[LDA] rocksalt MgO/BeO (111) superlattice, repeating sequence of 5 then 1 cation planes, unstressed cell (remark: not checked against measurements): energy with respect to 0.833 rock-salt MgO + 0.167 wurtzite BeO = 148.2 meV per formula unit